DFT results

We ran r²SCAN+rVV10 on a surface Ga atom (bonded to 3 O, and to Cl of the adsorbate; 0.1 Å below the adsorbate-free surface's top heavy atom; one of 2 alike) beside reacted MoO2Cl2 (split into ClMoO2 (on Ga and O) and Cl (on Ga)) on bare β-Ga2O3 (010) surface (adsorption density 0.73 nm⁻²) (remark: the surface is metastable, as it has a lower form; other products may be lower) and found that its shortest Ga–O bond is 1.81 Å, its d_max(Ga–O) is 1.86 Å and its distance from surface Ga to the bonded Cl atom of the adsorbate is 2.41 Å.